crystal, space group, case, theory, remark, ionization energy [eV], measured
LaTaO4, P2/c, "(010) surface, 5.7 Å film", PBE0@PBE, -, 8.33, -
BaPbSSe, R3m, "(11-20) surface, 4.5 Å film", WC, -, 4.11, -
SnSSe, P3m1, "sheet, 3 layers", PBE+D3(BJ), doubtful, 6.00, -
Ba2SnPbO6, I4/m, "(100) surface, 5.9 Å film", rVV10, -, 5.34, -
4H-ZnS (11-20) surface, P63mc, 5.8 Å film, HSE06@PBE, -, 7.01, ZnS (phase not stated): ionisation energy = 7.6 eV
HfSn3S6Se2, -, two-dimensional crystal, r2SCAN, -, 6.59, -
GaAlN2, P3m1, "(11-20) surface, 4.8 Å film", PBE0@PBE, -, 6.70, -
trigonal LuF3 (10-10) surface, P-3m1, 13.4 Å film, PBE, -, 8.96, -